Crystal; Symmetry; Case; Method; Remark; Result
Si3N4 (amorphous, 4.3 NH2 + 4.3 NH per nm²); -; "C atom (bonded to 3 H and C; one of 2 alike) of intact adsorbed AlMe2(OiPr), coverage 0.86 per nm²"; HSE06 ΔSCF on r2SCAN+rVV10 geometries; "not checked against measurements; one small patch, and a learned potential made the glass; the surface is metastable, as it has a lower form"; C 1s BE shift from gas-phase Al(CH3)2(OiPr) (reference atom: C bonded to 3 H and C) -1.85 eV
cleavage of free SiF3(OH)⁺ into SiF3 and OH with the charge remaining on SiF3; -; -; ωB97M-V//ωB97X-D3(BJ); not checked against measurements; dissociation energy at 0 K 2.22 eV
α-aluminum(III) oxide; R-3c, rhombohedral; As interstitial, charge +3; r2SCAN; -; "radial distance R of the 3 nearest O atoms from As 1.76 Å; spring constant along the As–O axis for each of the 3 nearest O atoms 21.4 eV/Å²; shortest As–Al interatomic distance 2.32 Å; spring constant for stretching between arsenic and the closest aluminum atom 12.8 eV/Å²"
α-gallium mononitride; -; H interstitial next to Al at the Ga position, charge -1, atom: Al with 1 H at 1.76 Å and 4 N at 1.92 to 1.99 Å, part of the defect; PBEsol ΔSCF on r2SCAN geometries; such values missed their lab check, which had only other elements; Al 2p BE shift referenced to the aluminum-on-gallium defect with charge 0 -0.64 eV
amorphous indium gallium zinc oxide with an atomic ratio of In:Ga:Zn = 1:1:4; -; "O atom (bonded to 2 In and 2 Zn; 3.62 Å from the defect) at interstitial H (charge -1; as a hydroxyl; nearest metals Ga at 2.5 Å, Zn at 2.6 Å, Zn at 2.6 Å, In at 2.6 Å and Zn at 2.7 Å)"; r2SCAN; "such values missed their lab check; a learned potential made the glass; it may ionize in a larger cell; metals trap two of the electrons, and in HSE06 such forms are almost never as stable as charge +1"; "¹⁷O NMR quadrupolar coupling parameter C_Q 1.65 MHz; quadrupolar asymmetry 0.59"
single Al atom on freestanding monolayer 1H-MoTe2 with an O_Te substitutional defect in the upper face; -; -; rev-vdW-DF2 on r2SCAN+rVV10 geometries; the same calculation in r2SCAN+rVV10 missed its lab check; "maximum binding energy over all sites, relative to the free atom (positive = bound) 2.51 eV; relative energy of the permeation transition state (reference: isolated atom) 0.07 eV; lowest-energy-site energy with respect to an adatom on the pristine monolayer -1.19 eV; energy relative to an adatom on the pristine sheet at the transition state for passing through 1.40 eV"
bulk GaAs (F-43m) in which 1.56% of the gallium sites are occupied by zinc (impurity density 3.4×10²⁰ cm⁻³); -; periodic array of neutral dopants, at the undoped r2SCAN lattice, no spin-orbit coupling; LAK on r2SCAN geometries; not checked against measurements; EV − EF (undoped host with the same number of holes in jellium) 0.141 eV
non-crystalline SiO2 with 4.1 surface OH groups per square nanometer; -; full inhibitor layer of (dimethylamino)dimethyl(octyl)silane (bound by SiMe2(nOct)(NMe2) + H* → SiC10H23* + C2H7N), 1.45 nm² cell, 2.8 molecules per nm²; optB88-vdW//r2SCAN+rVV10; "r2SCAN+rVV10 missed its lab check on layers' densities and losses; one patch of a glass that a learned potential made; the slab has a lower form"; "reaction energy per molecule, averaged over the layer -1.49 eV; adsorption reaction energy of the weakest-bound molecule in the layer (negative = exothermic) -1.68 eV"
LaGa2; P6/mmm, hexagonal; r2SCAN structure; PBEsol; the lattice has imaginary phonons at 295 K in one or more functionals; "Sharvin conductance per unit area through the (0001) plane 0.363 ×10¹⁵ S/m²; Sharvin conductance per unit area through the (10-10) plane 0.457 ×10¹⁵ S/m²; Sharvin conductance per unit area through the (11-20) plane 0.458 ×10¹⁵ S/m²; Sharvin conductance per unit area through the (10-11) plane 0.441 ×10¹⁵ S/m²"
In-Sn-O in the amorphous phase, cation composition In:Sn = 1:1; -; -; DD-PBE0; "a learned potential made the glass; not checked against measurements; larger cells give narrower gaps"; theoretical band gap including tail states 2.75 eV
a parallel bilayer of BN midway between Ab Bc and Ab Ca stacking; -; at +4% biaxial strain, sites lettered from the bottom, anions in capitals; rev-vdW-DF2; "not checked against measurements; sensitive to the choice of valence shells"; "energy relative to Ab Bc stacking 4.99 meV per unit cell; van der Waals gap (distance between facing atomic planes) 3.330 Å"
gaseous tetramethylgermane (GeMe4); -; Ge atom (bonded to 4 C), isolated molecule; r2SCAN+rVV10; -; d(Ge–C) 1.95 Å
N penetration TS at Al3Sc(111) (Al/Sc-terminated); -; 1.1 N atoms/nm², between its most stable site up to 2.15 Å deep and that 2.15 to 4.3 Å deep; rev-vdW-DF2; -; "lower of the two N vibrational frequencies perpendicular to the path (host atoms fixed) 338 cm-1; higher of the two N vibrational frequencies perpendicular to the path (host atoms fixed) 728 cm-1"
hydroxylated monoclinic HfO2(-111), with 2.3 terminal OH and 2.3 bridging OH per nm²; -; "band of the O-H stretch of hydrogen-bonded OH bonded to two Hf (the higher in wavenumber of 2 such; one mode per cell) at the reacting site after the step O-H* + Hf(OMe)4 → O-Hf(OMe)3* + MeOH, 1.3 nm² cell"; r2SCAN+rVV10; "not checked against measurements; the product may have lower forms"; infrared band strength per cell for out-of-plane polarisation 32 km/mol
O vacancy near the amorphous Al2O3/amorphous InGa3Zn2O8 interface; -; 1.9 Å into the amorphous Al2O3 from interface 2, total charge 0, reaction: the O vacancy + H2 → 2 H on its cations; r2SCAN; "one path at one site in one model; not checked against measurements"; final-state energy on the reaction path, measured from the unreacted neutral site and isolated H2 -0.17 eV
H-transfer step from adsorbed Mo(CH2CHCHCH2)3 to the Mo(110) surface, Mo(CH2CHCHCH2)3* → Mo(CH2CHCHCH2)2(CH2CHCHCH)* + H*; -; -; RPBE//rev-vdW-DF2; this method puts whole depositions too far uphill; reaction energy relative to isolated adsorbed species, without coadsorbate interactions -1.14 eV